Calculated properties

[r2SCAN molecular dynamics] p(2×2) asymmetric-dimer model of clean Si(100), one impact of a neutral 5 eV H atom, incident along the normal, on a line that passes 1.79 Å from Si at the top and 0.84 Å from Si 1.4 Å below the top, slab at 0 K (remark: not checked against measurements; the slab is thin for this impact; one trajectory, not a mean): exit angle of the transmitted H (from the normal) = 21 degrees, scattering angle of the transmitted H (from its incident direction) = 21 degrees